{"formula": "clean α-Al2O3(0001) surface", "case": "reaction NH3 → NH2* + H* (dissociative adsorption), cell cross-section 1.37 nm² parallel to the surface", "xc": "RPBE//r²SCAN+rVV10", "remark": "not checked against measurements", "binding energy before reaction (negative if bound) [eV]": -1.33, "reaction energy from separated reactants to product [eV]": -0.51, "reaction energy for the lowest-energy site found, from separated reactants to product [eV]": -0.76}
{"formula": "otherwise H-covered Si(001)-2×1", "case": "reaction H2Se(g) → SeH* + H* (dissociative adsorption) at the two atoms of one dimer (bare Si and bare Si), 2.36 nm² cell", "xc": "HSE06-D3(BJ)//r²SCAN+rVV10 with a ωB97M-V cluster correction", "remark": "not checked against measurements", "binding energy before reaction (negative if bound) [eV]": -0.85, "reaction energy from separated reactants to product [eV]": -2.96}
{"formula": "Br-Ge(100) surface (2×1, 1 Br on each dimer atom)", "case": "etch step (*Ge)2GeBr2 + HBr(g) → (*Ge)GeBr3 + *GeH (HBr breaking the Ge-Ge back bond; once the site has reacted with 1 Br2), computational cell spanning 1.28 nm² in the surface plane", "xc": "RPBE//r²SCAN+rVV10", "remark": "not checked against measurements; includes the strain of a crowded layer; one ligand starts as a bridge to another atom", "binding energy of the reactant to the surface (negative if bound) [eV]": 0.02, "energy of reaction from isolated reactants to product at the most favorable site sampled [eV]": 1.43}
{"formula": "alpha-cristobalite SiO2 (101) surface, single silanol coverage 4.9 /nm²", "case": "reaction O-H* + GaEt3 → O-GaEt2* + C2H6 (first ligand exchange), cell cross-section 1.63 nm² parallel to the surface", "xc": "r²SCAN+rVV10", "remark": "not checked against measurements", "binding energy before reaction (negative if bound) [eV]": -1.00, "energy change on going from the separated reactants to the separated products [eV]": -1.49, "E_rxn at the most stable site found (separated products vs. separated reactants) [eV]": -1.94, "E_rxn with the gaseous product still adsorbed, relative to the separated reactants [eV]": -1.87, "energy required to desorb the gaseous product [eV]": 0.38}
{"formula": "GaN(0001), with three Cl for every four top Ga atoms", "case": "etch step *GaCl2 + HF(g) → *GaCl2-F + H (on 1 N) (HF splitting its H-F bond), simulation cell with a 1.05 nm² cross-section parallel to the surface", "xc": "rev-vdW-DF2//r²SCAN+rVV10", "remark": "not checked against measurements; the polar slab has an unscreened field", "initial-state adsorption energy E_ads (negative values indicate binding) [eV]": -0.28}
{"formula": "4H-SiC(0001), with one H on each top Si atom", "case": "reaction Si-H* + SiMe3(NMe2) → Si-SiMe3* + HNMe2 (ligand exchange on a hydrogen-ended surface), cell cross-section 0.98 nm² parallel to the surface", "xc": "ωB97M-V//r²SCAN+rVV10 with a CCSD(T) cluster correction", "remark": "not checked against measurements; on the hexagonally stacked one of this polytype's two terraces", "binding energy before reaction (negative if bound) [eV]": -0.52, "energy change on going from the separated reactants to the separated products [eV]": 0.71, "E_rxn with the gaseous product still adsorbed, relative to the separated reactants [eV]": 0.36, "energy required to desorb the gaseous product [eV]": 0.35}
{"formula": "β-Si3N4(0001) surface with 6.0 NH2/nm² and 6.0 NH/nm²", "case": "reaction N-H* + Si(nPr)(OMe)3 → N-Si(nPr)(OMe)2* + MeOH (first ligand exchange), cell cross-section 1.50 nm² parallel to the surface", "xc": "ωB97M-V//r²SCAN+rVV10 with a CCSD(T) cluster correction", "remark": "not checked against measurements", "binding energy before reaction (negative if bound) [eV]": -0.81, "energy change on going from the separated reactants to the separated products [eV]": -0.11, "E_rxn with the gaseous product still adsorbed, relative to the separated reactants [eV]": -0.57, "energy required to desorb the gaseous product [eV]": 0.46}
{"formula": "m-ZrO2(-111) surface hydroxylated with 4.5 bridge-bonded OH per nm²", "case": "reaction O-H* + SiH(NMe2)3 → O-SiH(NMe2)2* + HNMe2 (first ligand exchange), cell cross-section 1.33 nm² parallel to the surface", "xc": "ωB97M-V//r²SCAN+rVV10", "remark": "not checked against measurements; a more strongly bound state lies off this path", "binding energy before reaction (negative if bound) [eV]": -1.11}